First-principles data

r²SCAN on r²SCAN+rVV10 geometries gives a Zr atom (bonded to 4 N, and to 2 O of the surface) of intact adsorbed Zr(NMe2)4 on bare monoclinic HfO2(-111) (coverage 0.76 per nm²) a Bader atomic charge q(Zr) in the electronic ground state of 2.48 e, a net Bader charge of the core-ionized zirconium atom, core-hole charge included of 2.42 e and a screening electrons gained by the adsorbate with the core hole (Bader count, which overstates charge transfer) of 0.28.